With harmonic transition-state theory on optB88-vdW//rev-vdW-DF2, we obtain for the elementary step HCHO(ad) → CH₂(ad) + O(ad) on acac-modified Ir(111) (ligand density 3.1 nm⁻²) (1.61 nm² cell, acac: acetylacetonate) (remark: the same calculation in rev-vdW-DF2 missed its lab check on clean surfaces' barriers; the layer rearranges into a higher form than its reference, and a lower one may exist; the layer has a lower arrangement that the search missed; the barrier may be too high, as the path starts above the reactants' lowest state; the search may have missed a lower arrangement of the layer) a log₁₀ of the forward rate constant kf (s⁻¹) at 200 °C of -3.4, a log₁₀ of the forward rate constant kf (s⁻¹) at 300 °C of -0.6 and a log₁₀ of the forward rate constant kf (s⁻¹) at 400 °C of 1.4.

Calculations on the reaction Al(N(CH3)2)2(CH3)* → Al(N(CH3)2)(CH3)* + N(CH3)2* on Al-terminated Al3Ti(110) precovered with 8.6 C per nm² (surface cell area 1.4 nm²) with harmonic transition-state theory on r2SCAN+rVV10//rev-vdW-DF2 (remark: the same calculation in rev-vdW-DF2 missed its lab check on clean surfaces' barriers; the surface itself rearranges; the layer rearranges into a lower form than its reference; the layer has a lower arrangement that the search missed; counts from the reactant's rearranged layer; may include a further rebuilding of the surface) yield a log₁₀ of the forward rate constant kf (s⁻¹) at 200 °C of 7.6, a log₁₀ of the forward rate constant kf (s⁻¹) at 300 °C of 8.7, a log₁₀ of the forward rate constant kf (s⁻¹) at 400 °C of 9.4 and a lg(k_rev/s⁻¹) at 300 °C, site-normalised, unit coverages of 3.7.

With harmonic transition-state theory on RPBE//rev-vdW-DF2, we obtain for the reaction AlI3* → AlI2* + I* on Al-terminated θ-CuAl2(001) precovered with 1.1 iPr-amd per nm² (1.83 nm² cell, iPr-amd: N,N'-diisopropylacetamidinate) (remark: the surface itself rearranges; the layer rearranges into a higher form than its reference, and a lower one may exist; may be too fast, as any rise to the separated fragments isn't counted) a log₁₀ of the forward rate constant kf (s⁻¹) at 200 °C of 10.0, a log₁₀ of the forward rate constant kf (s⁻¹) at 300 °C of 10.5, a log₁₀ of the forward rate constant kf (s⁻¹) at 400 °C of 10.8 and a log₁₀ of the reaction probability per gas-surface collision at 300 °C, without blocking by the layer of 0.0.

Calculations on the reaction CNH* → CN* + H* on Si-terminated HfSi(210) (axes b < c < a) with harmonic transition-state theory on optB88-vdW//rev-vdW-DF2 (remark: the same calculation in rev-vdW-DF2 missed its lab check on barriers) yield a log₁₀ of the forward rate constant kf (s⁻¹) at 200 °C of 4.6, a log₁₀ of the forward rate constant kf (s⁻¹) at 300 °C of 6.2, a log₁₀ of the forward rate constant kf (s⁻¹) at 400 °C of 7.3 and a lg(k_rev/s⁻¹) at 300 °C, site-normalised, unit coverages of 4.7.

With harmonic transition-state theory on rev-vdW-DF2, we obtain for acac ligand detachment from Mo(acac)3* to give Mo(acac)2* + acac* on Mo(110) with H preadsorbed at 9.1 × 10¹⁴ atoms/cm² (1.75 nm² cell, acac: acetylacetonate) (remark: this method missed its lab check on clean surfaces' barriers; may be too fast, as any rise to the separated fragments isn't counted) a log₁₀ of the forward rate constant kf (s⁻¹) at 200 °C of 8.4, a log₁₀ of the forward rate constant kf (s⁻¹) at 300 °C of 9.2, a log₁₀ of the forward rate constant kf (s⁻¹) at 400 °C of 9.8 and a log₁₀ of the reaction probability per gas-surface collision at 300 °C, without blocking by the layer of 0.0.

With harmonic transition-state theory on rev-vdW-DF2, we obtain for the reaction Rh(EtCp)(CO)2* → Rh(EtCp)(CO)* + CO* on Rh(111) precovered with 10.2 O per nm² (1.57 nm² cell) (remark: this method missed its lab check on clean surfaces' barriers; may be too fast, as any rise to the separated fragments isn't counted) a log₁₀ of the forward rate constant kf (s⁻¹) at 200 °C of 9.9, a log₁₀ of the forward rate constant kf (s⁻¹) at 300 °C of 10.4, a log₁₀ of the forward rate constant kf (s⁻¹) at 400 °C of 10.8 and a log₁₀ of the reaction probability per gas-surface collision at 300 °C, without blocking by the layer of 0.0.

Calculations on CHCHN(ads) → C₂H₂(ads) + N(ads) on Al-terminated Ni₂Al₃(10-11) with harmonic transition-state theory on r2SCAN+rVV10//rev-vdW-DF2 (remark: the same calculation in rev-vdW-DF2 missed its lab check on barriers; the surface itself rearranges; a much lower path may exist) yield a log₁₀ of the forward rate constant kf (s⁻¹) at 200 °C of -0.2, a log₁₀ of the forward rate constant kf (s⁻¹) at 300 °C of 2.1, a log₁₀ of the forward rate constant kf (s⁻¹) at 400 °C of 3.8 and a lg(k_rev/s⁻¹) at 300 °C, site-normalised, unit coverages of -9.5.

With harmonic transition-state theory on rev-vdW-DF2, we obtain for the reaction Ru(C6H6)(tmm)* → Ru(tmm)* + C6H6* on Ru(0001) precovered with 10.1 O per nm² (1.59 nm² cell, tmm: trimethylenemethane) (remark: this method missed its lab check on clean surfaces' barriers; the path may rise further; only an estimate, as no saddle converged; may be too fast, as any rise to the separated fragments isn't counted) a log₁₀ of the forward rate constant kf (s⁻¹) at 200 °C of 4.9, a log₁₀ of the forward rate constant kf (s⁻¹) at 300 °C of 6.3, a log₁₀ of the forward rate constant kf (s⁻¹) at 400 °C of 7.3 and a log₁₀ of the reaction probability per gas-surface collision at 300 °C, without blocking by the layer of -2.4.

Calculations on NiCl₂* → NiCl* + Cl* on Al/Ni-terminated NiAl(110) with 3.2 preadsorbed CH₃CH(CH₂)CH₃ per nm² (surface cell area 0.94 nm²) with harmonic transition-state theory on optB88-vdW//rev-vdW-DF2 (remark: the same calculation in rev-vdW-DF2 missed its lab check on clean surfaces' barriers; it may split as it lands) yield a log₁₀ of the forward rate constant kf (s⁻¹) at 200 °C of 8.5, a log₁₀ of the forward rate constant kf (s⁻¹) at 300 °C of 9.3 and a log₁₀ of the forward rate constant kf (s⁻¹) at 400 °C of 9.9.

With harmonic transition-state theory on r2SCAN+rVV10//rev-vdW-DF2, we obtain for the TiSi₂(131) surface step SiBrI(ad) → SiBr(ad) + I(ad) (Strukturbericht C54, Si/Ti-terminated, cell edges a < b < c) (remark: the same calculation in rev-vdW-DF2 missed its lab check on barriers; a bond is so stretched that an adsorbate may be little more than its pieces; the saddle has no imaginary mode on a rigid slab; further bonds break past the saddle) a log₁₀ of the forward rate constant kf (s⁻¹) at 200 °C of 7.5, a log₁₀ of the forward rate constant kf (s⁻¹) at 300 °C of 8.7 and a log₁₀ of the forward rate constant kf (s⁻¹) at 400 °C of 9.5.

With harmonic transition-state theory on r2SCAN+rVV10//rev-vdW-DF2, we obtain for SiH₃N(CH₃)₂* → SiH₂N(CH₃)₂* + H* on Br-precovered, Si-terminated tetragonal MoSi₂(112) (6.5 Br/nm²) (surface cell area 1.24 nm²) (remark: the same calculation in rev-vdW-DF2 missed its lab check on clean surfaces' barriers; the surface itself rearranges; the layer rearranges into a higher form than its reference, and a lower one may exist; the layer has a lower arrangement that the search missed; may be too fast, as any rise to the separated fragments isn't counted) a log₁₀ of the forward rate constant kf (s⁻¹) at 200 °C of 2.5, a log₁₀ of the forward rate constant kf (s⁻¹) at 300 °C of 4.5 and a log₁₀ of the forward rate constant kf (s⁻¹) at 400 °C of 6.0.

Calculations on the bond-breaking step that turns adsorbed C₂H₅ into adsorbed CH₃CH plus hydrogen adatom on Hf/N-terminated HfN(100) with harmonic transition-state theory on rev-vdW-DF2 (remark: this method missed its lab check on barriers) yield a log₁₀ of the forward rate constant kf (s⁻¹) at 200 °C of -1.2, a log₁₀ of the forward rate constant kf (s⁻¹) at 300 °C of 1.3, a log₁₀ of the forward rate constant kf (s⁻¹) at 400 °C of 3.0 and a lg(k_rev/s⁻¹) at 300 °C, site-normalised, unit coverages of 7.6.

With harmonic transition-state theory on r2SCAN+rVV10//rev-vdW-DF2, we obtain for the reaction SiH3CH3* → SiH2CH3* + H* on Si-terminated CoSi2(111) precovered with 6.3 CH2CHCH2 per nm² (1.12 nm² cell) (remark: the same calculation in rev-vdW-DF2 missed its lab check on clean surfaces' barriers; the surface itself rearranges; the search may have missed a lower arrangement of the layer; no saddle was found on the path) a log₁₀ of the forward rate constant kf (s⁻¹) at 200 °C of -13.2, a log₁₀ of the forward rate constant kf (s⁻¹) at 300 °C of -8.9, a log₁₀ of the forward rate constant kf (s⁻¹) at 400 °C of -5.8 and a log₁₀ of the reaction probability per gas-surface collision at 300 °C, without blocking by the layer of -21.0.

Calculations on the ALD surface step Al(N(CH₃)₂)Cl₂* → AlCl₂* + N(CH₃)₂* on the Al/Ru-terminated RuAl(110) slab with harmonic transition-state theory on r2SCAN+rVV10//rev-vdW-DF2 (remark: the same calculation in rev-vdW-DF2 missed its lab check on barriers; the slab's lower magnetic state isn't used) yield a log₁₀ of the forward rate constant kf (s⁻¹) at 200 °C of 5.7, a log₁₀ of the forward rate constant kf (s⁻¹) at 300 °C of 7.0, a log₁₀ of the forward rate constant kf (s⁻¹) at 400 °C of 7.8, a lg(k_rev/s⁻¹) at 300 °C, site-normalised, unit coverages of 12.3 and a log10 of the reactive sticking probability at 300 °C of 0.0.

With harmonic transition-state theory on rev-vdW-DF2, we obtain for the elementary step CH₃CH(CH₃)OH* + * → CH₃CH(CH₂)OH* + H* on Pt(111) (remark: this method missed its lab check on barriers) a log₁₀ of the forward rate constant kf (s⁻¹) at 200 °C of 4.9, a log₁₀ of the forward rate constant kf (s⁻¹) at 300 °C of 6.2, a log₁₀ of the forward rate constant kf (s⁻¹) at 400 °C of 7.1, a lg(k_rev/s⁻¹) at 300 °C, site-normalised, unit coverages of 5.3 and a log10 of the reactive sticking probability at 300 °C of -4.1.

Calculations on SiH₃Cl* dissociating to SiH₃* + Cl* on Ni/Si-terminated NiSi(111) at 0.6 iPr-dad/nm² (1.54 nm² cell, iPr-dad: 1,4-diisopropyl-1,4-diazabutadiene) with harmonic transition-state theory on RPBE//rev-vdW-DF2 (remark: an adsorbed state may be short-lived; the saddle is mainly another motion than the bond's breaking; further bonds break past the saddle) yield a log₁₀ of the forward rate constant kf (s⁻¹) at 200 °C of 8.9, a log₁₀ of the forward rate constant kf (s⁻¹) at 300 °C of 9.3 and a log₁₀ of the forward rate constant kf (s⁻¹) at 400 °C of 9.6.

With harmonic transition-state theory on r2SCAN+rVV10//rev-vdW-DF2, we obtain for the reaction MoBr2* → MoBr* + Br* on Si-terminated Mo5Si3(110) (remark: the same calculation in rev-vdW-DF2 missed its lab check on barriers) a log₁₀ of the forward rate constant kf (s⁻¹) at 200 °C of -2.7, a log₁₀ of the forward rate constant kf (s⁻¹) at 300 °C of 0.0, a log₁₀ of the forward rate constant kf (s⁻¹) at 400 °C of 1.9 and a lg(k_rev/s⁻¹) at 300 °C, site-normalised, unit coverages of 4.4.

Calculations on the reaction Si2H6* + F* → SiH3SiH2* + HF* on Si-terminated IrSi(011) (axes b < a < c) precovered with 5.1 F per nm² (surface cell area 1.57 nm²) with harmonic transition-state theory on rev-vdW-DF2 (remark: this method missed its lab check on clean surfaces' barriers; an adsorbed state may be short-lived; it may split as it lands; the surface itself rearranges; the layer rearranges into a higher form than its reference, and a lower one may exist; the barrier may be too high, as the path starts above the reactants' lowest state; the saddle has no imaginary mode on a rigid slab; DFT didn't follow the whole path) yield a log10(kf/s⁻¹) at 200 °C, per site at unit coverages of 4.2, a log10(kf/s⁻¹) at 300 °C, per site at unit coverages of 5.6 and a log10(kf/s⁻¹) at 400 °C, per site at unit coverages of 6.7.

Calculations on MoO₂Br₂* → MoOBr₂* + O* on Mo₃Si(110), Si-terminated, 3.7 N(CH₃)₂ nm⁻² precoverage (surface cell area 1.35 nm²) with harmonic transition-state theory on RPBE//rev-vdW-DF2 (remark: the layer rearranges into a higher form than its reference, and a lower one may exist; the search may have missed a lower arrangement of the layer; may be too fast, as any rise to the separated fragments isn't counted; the reactant is unbound in this method, so this means little) yield a log₁₀ of the forward rate constant kf (s⁻¹) at 200 °C of 8.1, a log₁₀ of the forward rate constant kf (s⁻¹) at 300 °C of 9.0 and a log₁₀ of the forward rate constant kf (s⁻¹) at 400 °C of 9.6.

Calculations on dissociation of adsorbed RuCl₄ into RuCl₃* and Cl* on the Ru/Si-terminated (110) surface of CsCl-type RuSi at a Cl precoverage of 6.2 nm⁻² (surface cell area 0.97 nm²) with harmonic transition-state theory on RPBE//rev-vdW-DF2 (remark: the surface itself rearranges; the layer rearranges into a higher form than its reference, and a lower one may exist; an adsorbed state may be short-lived; the saddle has no imaginary mode on a rigid slab; the search may have missed a lower arrangement of the layer; may be too fast, as any rise to the separated fragments isn't counted; the reactant is unbound in this method, so this means little) yield a log₁₀ of the forward rate constant kf (s⁻¹) at 200 °C of 13.0, a log₁₀ of the forward rate constant kf (s⁻¹) at 300 °C of 13.1 and a log₁₀ of the forward rate constant kf (s⁻¹) at 400 °C of 13.1.

Calculations on the elementary step CH₃C(C)NC(CH₂)NC(CH₂)CH₂* → CH₃C(C)NCCH₂* + CH₂C(CH₂)N* over Al/Cu-terminated η2-CuAl(001) with lattice axes ordered b < c < a with harmonic transition-state theory on rev-vdW-DF2 (remark: this method missed its lab check on barriers) yield a log₁₀ of the forward rate constant kf (s⁻¹) at 200 °C of 1.6, a log₁₀ of the forward rate constant kf (s⁻¹) at 300 °C of 3.8, a log₁₀ of the forward rate constant kf (s⁻¹) at 400 °C of 5.3 and a lg(k_rev/s⁻¹) at 300 °C, site-normalised, unit coverages of -1.8.

Calculations on WOF₄* → WOF₃* + F* on Si-terminated tetragonal WSi₂(112) with 14.5 preadsorbed Si atoms/nm² (surface cell area 1.24 nm²) with harmonic transition-state theory on optB88-vdW//rev-vdW-DF2 (remark: the same calculation in rev-vdW-DF2 missed its lab check on clean surfaces' barriers; an adsorbed state may be short-lived; the search may have missed a lower arrangement of the layer; may be too fast, as any rise to the separated fragments isn't counted) yield a log₁₀ of the forward rate constant kf (s⁻¹) at 200 °C of 8.9, a log₁₀ of the forward rate constant kf (s⁻¹) at 300 °C of 9.5 and a log₁₀ of the forward rate constant kf (s⁻¹) at 400 °C of 10.0.